Calculated properties

| crystal | space group | case | functional | remark | result | expt. |
|---|---|---|---|---|---|---|
| YbFeIn2 | Cmcm | - | DFT (r2SCAN) | - | largest on-site spin moment 2.769 μB | - |
| kotulskite (PdTe) | P63/mmc | +2.25% shear strain between [1-100] and [0001] | v2-sregTM | - | computed bandgap energy 0.0 eV | unstrained PdTe (NiAs type, P63/mmc): band gap 0 eV (a metal, no gap) |
| C7H5Br2NO2 | P-1 | +2% uniaxial strain along [010] | M05-2X | - | computed bandgap energy 6.4 eV | - |
| RbLiTeBr4Cl2 | C2 | - | hybrid DFT (HSE06) | - | formation enthalpy -1.1 eV per atom | - |
| Cr6AgSe8 | R-3 | - | DFT-PBEsol | - | elastic constant C33 211.2 GPa; elastic constant C44 30.33 GPa; Hill-averaged Poisson ratio 0.353; polycrystalline longitudinal sound velocity 3.938 km s⁻¹; transverse elastic wave velocity in the polycrystal 1.876 km s⁻¹; Debye temperature from elastic constants 243.2 K | - |
| YbMn2Sn2 | I4/mmm | - | MS-B86bl | not the ground state; 4f moments left out | magnetic moment per atom 1.6 μB per atom | - |
| V3Ru2 | P4/mmm | +2% biaxial strain in the (110) plane, other dimensions held | WC | - | computed bandgap energy 0.0 eV | - |
| Co4Pt3Ni3 | P3m1 | - | EAM (force field) | - | incompressibility 187 GPa | - |
| Lu2CuO4 | I4/mmm | - | MACE-MPA-0 (machine-learned potential) | - | lowest Γ-point phonon frequency excluding acoustic modes (imaginary reported as negative) 41.83 cm-1 | - |
| HfZr3Mo2Si4 | Amm2 | -2% biaxial strain in the (001) plane | PET-OMAD-S (machine-learned potential) | - | total energy per atom referenced to zero strain 12.72 meV atom⁻¹; mean in-plane stress σ_∥ (positive = tensile) -6.391 GPa | - |
| PdAuAl2 | Fm-3m | - | DFT (r2SCAN) | - | average DOS within approximately ±0.4 eV of the Fermi level 0.201 states/eV per atom; ΔE relative to P-3m1 -96.77 meV atom⁻¹ | - |
| Ba2SOCl2 | C2 | - | HSE12s | - | computed direct gap E_g,dir 3.686 eV | - |